- rutile SnO2 [P42/mnm], Cd on Sn's site, net spin 3 μB at charge +1 and 2 μB at charge 0, in a metastable form at charge 0: HSE06 + one-dimensional multiphonon theory (remark: such values missed their lab check badly, and real capture can be far faster) direct non-radiative multiphonon capture cross-section for holes at room temperature, defect initially in charge state 0 1.5e-16 cm², direct non-radiative multiphonon capture cross-section for holes at 150 K, defect initially in charge state 0 2.4e-16 cm², direct non-radiative multiphonon capture cross-section for holes at 450 K, defect initially in charge state 0 1.1e-16 cm², hole capture coefficient Cp at room temperature by direct multiphonon capture, initial charge state 0 1.5e-09 cm³/s, activation energy of the hole capture cross section near 300 K for charge state 0 -0.02 eV
- 4H-silicon carbide, Si on the C site complexed with a missing C atom, C h site and C k site, spin polarization 1 μB at q=+1, 0 μB at q=0, metastable atomic arrangement at q=+1: r2SCAN + one-dimensional multiphonon theory with HSE06 coupling (remark: other routes probably dominate; such values missed their lab check badly, and real capture can be far faster) electron trapping cross-section at room temperature, direct multiphonon mechanism, trap charge +1 before capture 1.2e-18 cm²